- monoclinic TaNbSi4 (space group C2/m): r2SCAN meta-GGA interband ε_2 at 3 eV 17, interband ε_2 at 5 eV 21
- orthorhombic Ti2PdPt (space group Cmmm): r2SCAN meta-GGA interband ε_2 at 3 eV 13, interband ε_2 at 5 eV 12
- IrAgZn2 (space group P4/mmm): r2SCAN meta-GGA interband ε_2 at 3 eV 9.3, interband ε_2 at 5 eV 7.0
- YZnF6 (space group Fm-3m): r2SCAN meta-GGA interband ε_2 at 0.5 eV 4.8, interband ε_2 at 0.75 eV 0.07, interband ε_2 at 1 eV 1.0, interband ε_2 at 1.25 eV 0.46, interband ε_2 at 1.5 eV 0.23, interband ε_2 at 2 eV 0.03